Formula & Symmetry & Case & Functional & Remark & Result & measured \\
\hline
Sn$_{2}$GeSi & R3m & - & GFN1-xTB (tight binding) & - & G$_{H}$ 23.03 GPa; aggregate Young's modulus Y (VRH) 61.99 GPa; C11 102.3 GPa; C12 53.67 GPa; C13 46.44 GPa; C33 106.6 GPa & - \\
platinum nickel silicide PtNiSi$_{2}$ & Pmn2$_{1}$ & - & LDA & - & length of lattice vector a 3.486 Å; unit-cell parameter b 5.318 Å; unit cell dimension c 5.724 Å; mass per unit volume 9.700 g cm⁻³; average nearest-neighbor distance 2.332 Å; minimum interatomic distance 2.329 Å & - \\
Ta3Nb2C5 & C2/m & - & PBEsol & - & length of lattice vector a 10.43 Å; unit-cell parameter b 3.143 Å; unit cell dimension c 7.700 Å & - \\
Zr$_{2}$GeSiO$_{8}$ & I-4 & substitutional Y impurity at the Zr site (YZr) (site 1 of 2), site fraction 1/4 & LDA & doubtful: it includes the strain energy of another functional's geometry & substitution energy 2.15 eV & - \\
yttrium tantalum bromide YTaBr$_{8}$ & P2 & - & SevenNet-l3i5+D3(BJ) (machine-learned potential) & - & G$_{H}$ 5.42 GPa; aggregate Young's modulus Y (VRH) 14.17 GPa; frequency of the highest optical mode at Γ in the computed cell 257.6 cm^-1; VRH Poisson's ratio 0.307 & - \\
zirconium titanium silicide ZrTiSi$_{2}$ & - & (100) thin film, ca. 7 Å thick, in the ordered crystal's own setting, outermost Ti sites occupied by Hf & PBE & - & work function Φ 3.62 eV & - \\
Li4Zn4As3P & P-43m & - & PET-OMat-S (machine-learned potential) & - & volume per atom 17.2 Å³ per atom & - \\
magnesium tin bromide MgSn$_{2}$Br$_{6}$ & P-31m & (10-10) surface plane, 6.1 Å slab & vdW-DF-C09 & - & E$_{vac}$ − E$_{VBM}$ 5.86 eV & - \\
yttrium antimonide & Immm & - & LDA & - & calculated VBM–CBM gap 0.00 eV & - \\
CaBe2Ge2 & P4/nmm & - & LDA & - & electronic DOS in a window of about ±0.4 eV centered on the Fermi energy 0.140 states/eV per atom & - \\
cadmium zinc telluride CdZn$_{2}$Te$_{3}$ & P6$_{3}$mc & substitutional Cu impurity at the Zn site (CuZn) (site 1 of 2), site fraction 1/12 & r2SCAN+D3(BJ)-ATM & doubtful: it includes the strain energy of another functional's geometry & substitution energy 1.37 eV & - \\
NbSeTe & P3m1 & neutral native Nb interstitial (Nb$_{i}$), 36 atoms/cell & PBE+D3(BJ) & - & electronic DOS in a window of about ±0.4 eV centered on the Fermi energy 0.563 states/eV per atom & - \\
SiC & C2/m & (100) surface, 10.0 Å film & PBEsol & - & surface energy 1.41 J m-2 & SiC (hexagonal, P63mc): mean surface energy 3 J/m² \\
wurtzite aluminum antimonide & - & (11-20) surface plane, 10.9 Å slab & WC & - & E$_{vac}$ − E$_{VBM}$ 4.89 eV & AlSb (phase not stated): ionisation energy 5.22 eV (photothreshold) \\
Hg$_{3}$In intermetallic & Pmmn & (100) surface plane, 5.7 Å slab & PBE & - & average nearest-neighbor distance 3.259 Å; film thickness (nucleus to nucleus) 3.562 Å; minimum interatomic distance 3.230 Å & - \\
LiAsSe$_{2}$ & C2/m & (110) surface plane, 5.4 Å slab & PBE+D4 & doubtful: it includes the strain energy of another functional's geometry & surface energy 0.27 J m-2 & - \\